HSE06 gives a (11-20) surface slab of MgYPt4Al2 (ca. 9 Å thick, in the ordered crystal's own setting, outermost Mg sites occupied by Zn) a work function of 4.6 eV.

HSEsol gives tetragonal Ti2MoAu(110) surface [P4/mmm] (9.1 Å thick layer) a work function of 4.4 eV.

HSE06 predicts that monoclinic Ca2AuGe2(010) surface [C2/m] (6.6 Å thick layer) has a work function of 3.6 eV.

r²SCAN gives tetragonal Ti5Ru4Al(110) surface [P4/mmm] (8.7 Å thick layer) a work function of 4.6 eV.

HSE06 gives orthorhombic TiPt5(100) surface [Cmmm] (3.9 Å thick layer) a work function of 5.3 eV.

optPBE-vdW predicts that orthorhombic BaNiGe(001) surface [Cmce] (11.6 Å thick layer) has a work function of 4.0 eV.

PBEsol gives tetragonal Ag3Cu(100) surface [P4/nmm] (4.3 Å thick layer) (remark: doubtful) a work function of 4.4 eV.

HISS predicts that a (10-10) film of MnNi5 (about 7 Å thick ({11-20} on the underlying hexagonal axes), with Co for the outermost Ni) has a work function of 4.3 eV.

rev-vdW-DF2 gives the (101) surface of BaCaPb [P4/nmm] (4.4 Å film) a work function of 2.5 eV.

rev-vdW-DF2 predicts that an isolated sheet of rhombohedral copper peroxide [R-3m] (2 monolayers) has a work function of 7.9 eV.

HSE03 gives triclinic FeCo4Ni7(001) surface [P-1] (18.0 Å thick layer) a work function of 4.4 eV.

r2SCAN+SOC predicts that tetragonal PtPd2Al(101) surface [I4/mcm] (6.7 Å thick layer) has a work function of 5.0 eV.

PBEsol predicts that hexagonal Pd2InGa(11-20) surface [P63/mmc] (8.3 Å thick layer) has a work function of 4.6 eV.

r2SCAN+SOC predicts that the (100) surface of Ir8In [I4/mmm] (8.2 Å film) has a work function of 4.9 eV.

HSE12s gives orthorhombic Pd6CuAl2(100) surface [Fmmm] (6.0 Å thick layer) a work function of 4.6 eV.

r²SCAN predicts that the (100) surface of HfTi4MoN6 [C2/m] (4.5 Å film) has a work function of 3.5 eV.

r²SCAN predicts that Te_Pd^0 (12-fold site) in a sheet of Pd5SnTe2 (32-atom supercell) has a work function of 4.5 eV.

HSE06 predicts that orthorhombic CrRu3(100) surface [Imm2] (4.0 Å thick layer) has a work function of 4.3 eV.

r²SCAN gives tetragonal Cr2Fe5(101) surface [I4/mmm] (8.4 Å thick layer) (remark: doubtful) a work function of 3.9 eV.

LDA predicts that orthorhombic MoPd2(110) surface [Cmcm] (8.3 Å thick layer) has a work function of 4.5 eV.

r²SCAN gives the (0001) surface of MgPt3Ga3 [R-3] (11.5 Å film) a work function of 3.8 eV.

LDA gives tetragonal LaPd2SbP(100) surface [P4/nmm] (6.7 Å thick layer) a work function of 4.3 eV.

PBEsol predicts that the (010) surface of CoPTe [P21/c] (14.4 Å film) has a work function of 4.8 eV.

HSE06 gives tetragonal Ti2TaNbN4(100) surface [I4/mmm] (10.8 Å thick layer) a work function of 2.8 eV.